Simulation summary

BiGaSe2Te (space group No. 160) by LDA -> atomic volume 25 Å³/atom
MgSn2O5 (space group Cmcm) by LAK -> computed energy gap 2.5 eV
LiCa2Tl (space group No. 225) by r2SCAN -> elastic constant C44 31.19 GPa, isotropic Poisson ratio (VRH) 0.196, longitudinal wave velocity of the polycrystalline aggregate 3.718 km s⁻¹, aggregate shear-wave velocity VS 2.286 km s⁻¹, ΘD (elastic) 246.2 K
rocksalt hafnium carbide by RPBE -> near-Fermi-level density of states (DOS, window half-width ≈ 0.2 eV) 0.140 states/eV per atom
SnHfO4 (space group P-421m), -1.5% uniaxial strain along [110] by r2SCAN -> atomic volume 12 Å³/atom
TaNb5P6 (space group No. 44), under biaxial strain of -2.4% in the (010) plane by PBE -> length of lattice vector a 3.260 Å, unit-cell edge length b 10.25 Å, c-axis lattice parameter 11.15 Å, mass per unit volume 7.413 g/cm3, mean nearest-neighbour distance 2.514 Å, minimum first-shell coordination distance d_min of Ta 2.527 Å
rutile TiO2 (space group P42/mnm), +1.8% shear strain between [110] and [001] by WC -> hole effective mass (harmonic mean over directions) 2.884 m₀ [experimental value: unstrained TiO2 (anatase, I41/amd): hole mass 0.8 m_e]
sodium metasilicate (space group No. 36), under biaxial strain of -1% in the (010) plane by HSE06@PBE -> computed Eg (direct) 6.040 eV